[HSE06] Sn3PbCl4I4 in P1 (remark: doubtful: it includes the strain energy of another functional's geometry): excess enthalpy over a mechanical mixture of C2/m PbClI and C2/m SnClI = 1.056 meV atom⁻¹